Calculated properties

clean (111) surface of copper, reaction aniline → C6H6N* + H* (by C-H scission), 0.88 nm² cell, gas at 10 Pa by transition-state theory on optB88-vdW//r2SCAN+rVV10 (remark: r2SCAN+rVV10 missed its lab check on sticking probabilities; assumes that the H is carried off; with estimated vibrations) => log10 of the net rate per site in s⁻¹, ignoring competing reactions (150 °C) -7.0, log10 of the net rate per site in s⁻¹, ignoring competing reactions (250 °C) -5.7, log10 of the net rate per site in s⁻¹, ignoring competing reactions (350 °C) -4.8, log10 of the net rate per site in s⁻¹, ignoring competing reactions (450 °C) -4.2
ZrO2:Er (Pca2₁, 12.5% cation-site substitution, 3.12% of O sites vacant for charge balance), stress-free, one quasi-random Zr28Er4O62 cell, single domain, axis 1 the long one and 3 along the polarization as counted from fluorite by DFT-r2SCAN (remark: not checked against measurements; a more distorted form of the stress-free polar phase is lower) => piezoelectric constant e33 -0.87 C/m², piezoelectric constant e31 -0.69 C/m², piezoelectric constant e32 -1.24 C/m², piezoelectric constant e15 -0.03 C/m², piezoelectric constant e24 0.75 C/m²
anatase TiO2, V_{O}–Al_{Ti} pair, charge +2, spin 1/2, about C1 symmetry, nucleus: O with 3 Ti at 2.05 to 2.23 Å, with the most spin by DFT-HSE06 (remark: the defect's images may have set the spin's place) => isotropic ¹⁷O hyperfine coupling a -49.8 MHz, axial ¹⁷O hyperfine coupling b (A∥ = a + 2b) -129 MHz, quadrupole coupling eQVzz/h of ¹⁷O -14.3 MHz, field-gradient asymmetry η 0.18, net spin on the atom (in its Voronoi cell) 0.880 electrons, net s spin on the atom (in its PAW sphere) 0.013 electrons
4H-SiC (P63mc), As on Si's site next to F on C's site, in its lowest form at each charge by DFT-HSE06 (remark: not checked against measurements) => transition level above the valence band top at a hydrostatic volume change of -1.5% (+1/0) 2.492 eV, transition level above the valence band top at a hydrostatic volume change of +1.5% (+1/0) 2.490 eV, transition level above the valence band top at -1% strain under uniaxial stress along [100] in the most favourable orientation (+1/0) 2.216 eV, transition level above the valence band top at +1% strain under uniaxial stress along [100] in the most favourable orientation (+1/0) 2.483 eV